DFT results

SevenNet-0 (machine-learned potential) gives PbSnMgSe$_{3}$ (Imm2, no. 44) (remark: without LO-TO splitting) a top zone-centre optical mode of 195 1/cm. GFN1-xTB (tight binding) predicts that Ag$_{6}$Si (R-3m, no. 166) (remark: without LO-TO splitting) has a top zone-centre optical mode of 172 1/cm. PBEsol gives HfRuGa2 (Cmcm) (remark: without LO-TO splitting) a top zone-centre optical mode of 259 1/cm. SevenNet-0 (machine-learned potential) predicts that Lu$_{2}$SbO$_{2}$ (I4/mmm, no. 139) (remark: without LO-TO splitting) has a top zone-centre optical mode of 455 1/cm. MACE-MPA-0 (machine-learned potential) gives Sn$_{2}$Cr$_{3}$Te$_{8}$ (C2/m, no. 12) (remark: without LO-TO splitting) a top zone-centre optical mode of 201 1/cm. PET-OMat-S (machine-learned potential) gives Pu2Pt2Sn (P4/mbm) (remark: without LO-TO splitting) a top zone-centre optical mode of 131 1/cm. HSE06 predicts that Mn2P (P63/mmc) (remark: without LO-TO splitting) has a top zone-centre optical mode of 515 1/cm. PET-MAD-S 1.6 (machine-learned potential) predicts that CaNa$_{2}$I$_{4}$ (C2/m, no. 12) (remark: without LO-TO splitting) has a top zone-centre optical mode of 193 1/cm. EAM (force field) gives Ta3Co2Cu3 (P-62m) (remark: without LO-TO splitting) a top zone-centre optical mode of 277 1/cm. SevenNet-l3i5 (machine-learned potential) predicts that Na$_{3}$In$_{3}$Ga$_{2}$N$_{6}$ (P-6, no. 174) (remark: without LO-TO splitting) has a top zone-centre optical mode of 563 1/cm. PET-OMat-S (machine-learned potential) predicts that Ni$_{6}$Ga$_{2}$Zn (C2/m, no. 12) (remark: without LO-TO splitting) has a top zone-centre optical mode of 252 1/cm. HISS predicts that CaInZnSi2 (I-4m2) (remark: without LO-TO splitting) has a top zone-centre optical mode of 454 1/cm.